Calculations on a surface Co atom (bonded to 9 Co, and to C of the adsorbate; 0.4 Å above the adsorbate-free surface's top heavy atom) beside intact adsorbed 1,3-dimethylimidazol-2-ylidene on bare Co(0001) surface (surface concentration Γ = 1.19 nm⁻²) with r²SCAN ΔSCF on r²SCAN+rVV10 geometries (remark: its lab check passed, but had no case like this; about the mean of a spin-split line) yield a cobalt 2p3/2 core-electron binding energy shift (ΔCEBE) from the same level in the substrate of -0.01 eV, a Co 2p3/2 core-level shift excluding final-state screening, relative to the same line of the substrate of -0.16 eV and a final-state component of the Co 2p3/2 CLS (referenced to the substrate line) of 0.15 eV.